PBE predicts that CrSiS3 (Cmce) has a density of 2.65 g/cm³, an energy above competing phases of 59 meV/atom and a cohesive energy of 4.20 eV/atom. PBEsol predicts that Bi2HgF8 (bismuth mercury fluoride) (C2/m) has a formation energy of -2.13 eV per atom. r2SCAN+U+rVV10 predicts that Cs2CrBr4 (Cmce) (remark: the magnetic order is undecided) has a net magnetic moment of 0.57 μB per atom. r2SCAN predicts that CrSrSiO4 (C2/c) has a formation energy of -2.83 eV per atom. r2SCAN gives K7Ni2O8 (potassium nickel oxide) (P1) a formation energy of -1.24 eV per atom. r2SCAN+rVV10 gives Mg5SiSb2 (I-4m2) a formation energy of -0.36 eV per atom. HSE06 predicts that HfLuO2N (P3m1) has a formation energy of -2.83 eV per atom. r2SCAN+U predicts that CoSnF7 (Cmcm) has a largest atomic moment of 2.99 μB, a magnetisation of 0.00 T and a lead of parallel spins over the best other order of -9 meV per magnetic atom. r2SCAN+rVV10 predicts that Ag2InGaTe4 (silver indium gallium telluride) (I-4) has a shear modulus of 15 GPa and a Young's modulus of 41 GPa. r2SCAN+U gives La2CuTiO6 (P2/m) a largest atomic moment of 0.59 μB, a magnetisation of 0.00 T and a lead of parallel spins over the best other order of -129 meV per magnetic atom. r2SCAN+U predicts that Cs2LiFeF6 (P-3m1) has a density of 4.27 g/cm³ and an energy above competing phases of 6 meV/atom. r2SCAN predicts that Co7Ge (cobalt germanide) (Im-3m) has a volume of 11.3 Å³ per atom. r2SCAN+U gives Sr2CaUO6 (strontium calcium uranium oxide) (P21/c) a volume of 15.3 Å³ per atom. r2SCAN+rVV10 gives BaSrCl4 (barium strontium chloride) (Pmn21) a density of 3.73 g/cm³, an energy above competing phases of 11 meV/atom and a cohesive energy of 4.54 eV/atom. r2SCAN predicts that MnSbF8 (P21) has a volume of 15.4 Å³ per atom. r2SCAN gives NiTi3S6 (nickel titanium sulfide) (P-31c) a net magnetic moment of 0.03 μB per atom.